Formula  Space group  Method  Result
iron antimonate  I-4m2, no. 119  r2SCAN+U  hole mass (in the ab plane) 5.8 m_e; hole mass (along c) 6.2 m_e
BaCaSi  P4/nmm  DFT-r2SCAN  hole mass (in the ab plane) 0.80 m_e; hole mass (along c) 2.2 m_e
K3AmSi2O7  Cmcm, no. 63  DFT-r2SCAN  hole mass (along a) 16 m_e; hole mass (along b) 25 m_e; hole mass (along c) 28 m_e
K3Pr2HoTe6  C2/m, no. 12  r2SCAN+rVV10  hole mass (along a) 0.40 m_e; hole mass (along b) 0.40 m_e; hole mass (normal to the ab plane) 2.1 m_e